amorphous SiO2 with 4.1 OH per nm², N atom (in a molecule with no bond to the surface; bonded to 2 H and C; accepting an H bond from O) of intact adsorbed (3-aminopropyl)triethoxysilane, coverage 0.69 per nm²; r2SCAN ΔSCF on r2SCAN+rVV10 geometries (remark: not checked against measurements; one small patch, and a learned potential made the glass; the surface is metastable, as it has a lower form); core-level N 1s binding-energy shift (relative to N bonded to 2 H and C in gaseous APTES): 0.51 eV; initial-state part of the N 1s shift (relative to N bonded to 2 H and C in gaseous APTES): 1.50 eV; final-state (screening) part of the N 1s shift (relative to N bonded to 2 H and C in gaseous APTES): -0.99 eV